DFT results

## rock salt sodium fluoride (001) in Fm-3m, film 7.0 angstroms in thickness
PW91 results
calculated band gap: 5.6 eV
observed: bulk NaF (NaCl structure, Fm-3m): band gap = 11.6 eV